Calculated properties

- TiAl3-type Pd3V(101) surface, Pd-terminated, with Pd and V beneath and, on the other side, Pd-terminated, with V beneath: r2SCAN average surface formation energy 2.08 J/m^2, average isotropic surface stress (positive = tensile) 1.8 N/m
- ordered In0.5Ga0.5O(10-11) surface (space group R-3m, No. 166), terminated by half a plane of O, with In beneath and, on the other side, terminated by half a plane of O, with Ga beneath: r2SCAN average surface formation energy 1.08 J/m^2, average isotropic surface stress (positive = tensile) 0.4 N/m
- BaHf4S8 (space group R-3m), (10-11) surface, ending in 2 S over 2 Hf and, on the other side, ending in 2 S over BaHf2: r2SCAN+rVV10 average surface formation energy 0.79 J/m^2, average isotropic surface stress (positive = tensile) 1.0 N/m
- InY3O(001) surface (space group Ama2, No. 40), Y-terminated, with Y and O beneath and, on the other side, Y-terminated, with In beneath: r2SCAN+rVV10 average surface formation energy 1.21 J/m^2, average isotropic surface stress (positive = tensile) 0.8 N/m
- BaSb2(001) surface (space group P21/m, No. 11), Sb-terminated, with Sb beneath and, on the other side, Ba-terminated, with Sb beneath: r2SCAN+rVV10 average surface formation energy 0.87 J/m^2, average isotropic surface stress (positive = tensile) 0.3 N/m
- NbTaSi2As2(100) surface (space group P4mm, No. 99), NbSiAs-terminated, with TaSiAs beneath and, on the other side, TaSiAs-terminated, with NbSiAs beneath: r2SCAN average surface formation energy 1.99 J/m^2, average isotropic surface stress (positive = tensile) 0.9 N/m
- Ir4WTa3(001) surface (space group Pmmm, No. 47), TaIr-terminated, with WIr beneath and, on the other side, TaIr-terminated, with TaIr and WIr beneath: r2SCAN average surface formation energy 3.19 J/m^2, average isotropic surface stress (positive = tensile) 4.8 N/m
- C12A7:e- (Ca6Al7O16) (space group I-43d, No. 220), (100) slab, Al-terminated, with Ca beneath and, on the other side, Ca-terminated, with 2 O beneath: r2SCAN average surface formation energy 1.06 J/m^2, average isotropic surface stress (positive = tensile) -0.2 N/m